Crystal  Space group  System  Theory  Result
GaLa3O  C2/m  (110) face, 12.4 Å slab  HSE06  computed band gap 0.0 eV
Pt3Co4  I4/mmm  (101) face, 7.9 Å slab  r²SCAN+rVV10  total magnetic moment per atom 1.3 Bohr magnetons per atom